DFT results

Formula & Space group & System & Method & Remark & Result \\
\hline
AuAl2 & Fm-3m & dissolved Ru, rich limits set by the pure elements or spontaneous vacancies, ignoring other compounds & optB86b-vdW on r2SCAN geometries & the same calculation in r2SCAN missed its lab check; this route is in doubt & activation energy for Al-vacancy-mediated diffusion at equilibrium under Au-rich conditions, referenced to the most stable site 3.11 eV; activation energy for Al-vacancy-mediated diffusion at equilibrium under Al-rich conditions, referenced to the most stable site 5.75 eV \\
platinum dialuminide & Fm$\bar{3}$m & Be dissolved, element-rich limits at μ$_i$ = μ$_i$(pure element) or where a vacancy formation energy reaches zero, other compounds neglected & r2SCAN meta-GGA & this method missed its lab check & activation energy for Al-vacancy-mediated diffusion at equilibrium under Pt-rich conditions, referenced to the most stable site 1.95 eV; activation energy for Al-vacancy-mediated diffusion at equilibrium under Al-rich conditions, referenced to the most stable site 4.69 eV \\
TiAl3 & I4/mmm & dissolved Cd, rich limits set by the pure elements or spontaneous vacancies, ignoring other compounds & optB86b-vdW on r2SCAN geometries & the same calculation in r2SCAN missed its lab check; this route is in doubt & activation energy for Al-vacancy-mediated diffusion at equilibrium under Ti-rich conditions, referenced to the most stable site 2.52 eV; activation energy for Al-vacancy-mediated diffusion at equilibrium under Al-rich conditions, referenced to the most stable site 3.06 eV \\